Simulation summary

formula  space group  case  method  result
orthorhombic Pd1 Ta4 V1  Amm2, orthorhombic  uniaxially strained by +3% along [100]  DFT-PBEsol  mean density of states in a window of roughly ±0.2 eV centred on E_F 0.960 states/eV per atom; total energy per atom referenced to zero strain 6.521 meV/atom; uniaxial tensile stress (negative in compression) 4.215 GPa
TiFeSi2  Fm-3m  on the lattice of MnFeSi2  PET-OMat-S (machine-learned potential)  C11 296.2 GPa; C12 311.3 GPa; C44 -6.01 GPa
orthorhombic Au5 Fe1 Mn1 Pt1  Pmm2, orthorhombic  -  PET-OMat-S (machine-learned potential)  formation energy 0.00 eV per atom
orthorhombic Cu5 Ir1  Amm2, orthorhombic  -  DFT-r2SCAN  mean density of states in a window of roughly ±0.2 eV centred on E_F 0.524 states/eV per atom
tetragonal Cu5 Ru3 Ti8  P4mm, tetragonal  -  DFT-PBEsol  mean density of states in a window of roughly ±0.4 eV centred on E_F 0.991 states/eV per atom
beta-diplatinum silicide  -  applied [0001]–[1-100] shear of +3.38%  DFT-r2SCAN  mean nearest-neighbour (NN) spacing 2.413 angstrom; min. Pt–1NN distance 2.366 angstrom; maximum first-shell bond length around platinum 2.908 angstrom
orthorhombic Sb1 Sc4 Te3  Cmmm, orthorhombic  -  MACE-MPA-0 (machine-learned potential)  ΔE relative to the I4/mmm configuration -4.430 meV/atom
Mo5Cu2  C2/m  -  optB88-vdW  calculated band gap 0.00 eV